HfZr2TiN4 [C2/m], (010) surface, 7.9 Å film; PBEsol; specific surface energy: 2.92 J/m2
RuCo2PtAl4, thin film exposing the (11-20) face, ~8 Å slab cut parallel to the {110} planes of the cubic parent structure; PBEsol (remark: doubtful); electronic DOS in a window of about ±0.2 eV centered on the Fermi energy: 0.587 states/eV per atom
ω-Ti, Zr on a lattice site (Zr_Ti) (14-fold site), 1 of 36 replaced; BEEF-vdW; electronic DOS in a window of about ±0.4 eV centered on the Fermi energy: 1.225 states/eV per atom
BaPdGeSi2 [I4mm], In dopant on a Ge site (In_Ge), 1 of 5 replaced; r2SCAN; energy of substitution: 0.14 eV
Rh2AsBi [P21/c]; r2SCAN+SOC; calculated band-gap energy: 0.00 eV
Fe2Co2Al7 [C2/m]; r2SCAN; electronic DOS in a window of about ±0.4 eV centered on the Fermi energy: 0.385 states/eV per atom; spin polarisation near the Fermi level: -27.07 %; maximum local spin moment: 1.857 Bohr magnetons
BaSrGe2N4 [I-4]; r2SCAN; bulk modulus B: 118 GPa
AcFePb2O6 [R3], Ga dopant on a Pb site (Ga_Pb) (site 2 of 2), 1 of 6 replaced; PBEsol+SOC (remark: doubtful: the moment doesn't fit the electron count, so bands are partly filled on this k-mesh); M_tot per cell: 14.11 Bohr magnetons; maximum local spin moment: 3.918 Bohr magnetons; magnitude of the largest atomic orbital magnetic moment: 0.023 Bohr magnetons